DFT results

According to r2SCAN, a Ga atom (with a share of the trapped electrons; neighbours O at 1.87, 1.92 and 1.96 Å; nearest metal Zn at 2.35 Å; 2.56 Å from the defect) at interstitial H (charge -1; as a hydroxyl; nearest metals Zn at 2.3 Å, Zn at 2.5 Å, Ga at 2.6 Å, Zn at 2.6 Å and Ga at 2.7 Å) in amorphous InGaZnO4 (remark: a learned potential made the glass; metals trap two of the electrons, and in HSE06 such forms are almost never as stable as charge +1) has a n_s(defect) − n_s(no defect) within the same atom's sphere of 0.13.